Computed values

Au2AgSn4 (R-3m), at 1.5 GPa by AM05 -> density of states N(E) averaged over approximately EF ± 0.2 eV 0.402 states/eV per atom
BaPd2Ga (#166), -0.5% biaxial strain in the (0001) plane by DFT (LDA) -> density of states N(E) averaged over approximately EF ± 0.2 eV 0.469 states/eV per atom, average Fermi velocity 5.211 10⁵ m/s
Sn3Sb (#122) by AM05 -> density of states N(E) averaged over approximately EF ± 0.2 eV 0.475 states/eV per atom
Y2Ni3MnGe4 (#115), -1.6% biaxial strain in the (001) plane by DFT-PBEsol -> density of states N(E) averaged over approximately EF ± 0.2 eV 0.568 states/eV per atom, max. atomic spin moment ms 2.348 Bohr magnetons, average in-plane stress (tensile positive) -2.509 GPa
SrEu4Mg (P4/mmm), on the lattice of SrCa4Mg by DFT-PBEsol (remark: doubtful: the average over energy may be far from the value at the Fermi level itself, and can even change the other way) -> density of states N(E) averaged over approximately EF ± 0.2 eV 1.622 states/eV per atom, spin polarisation near the Fermi level 53.81 %
CsCuCoS2 (#119) by optB86b-vdW -> density of states N(E) averaged over approximately EF ± 0.2 eV 0.812 states/eV per atom, spin polarisation near the Fermi level -47.91 %, max. atomic spin moment ms 1.858 Bohr magnetons
ScOs2Ge2 (#139) by DFT (LDA) -> density of states N(E) averaged over approximately EF ± 0.2 eV 0.647 states/eV per atom
Cu2FeAl (Fm-3m) by WC (remark: not the ground state) -> density of states N(E) averaged over approximately EF ± 0.2 eV 1.139 states/eV per atom, average Fermi velocity 2.467 10⁵ m/s, spin polarisation near the Fermi level -72.78 %, max. atomic spin moment ms 2.511 Bohr magnetons
Pt2Zn (#194) by DFT-PBEsol -> density of states N(E) averaged over approximately EF ± 0.2 eV 0.714 states/eV per atom
PdNi5B2 (#71) by DFT-r2SCAN -> density of states N(E) averaged over approximately EF ± 0.2 eV 0.520 states/eV per atom, Hill-averaged shear modulus GH 74.41 GPa, Young's modulus (Voigt–Reuss–Hill average) 200.3 GPa, Poisson's ratio (Voigt–Reuss–Hill average) 0.346, polycrystalline longitudinal sound velocity 6.053 km/s, shear sound speed (polycrystalline) 2.938 km/s
Ta3Ni (Pm-3n), on the lattice of Ta3Ru by OFR2 (remark: doubtful: the average over energy may be far from the value at the Fermi level itself, and can even change the other way) -> density of states N(E) averaged over approximately EF ± 0.2 eV 0.990 states/eV per atom
Hf2ZrN2 (R3m) by DFT-HSE06 -> density of states N(E) averaged over approximately EF ± 0.2 eV 0.216 states/eV per atom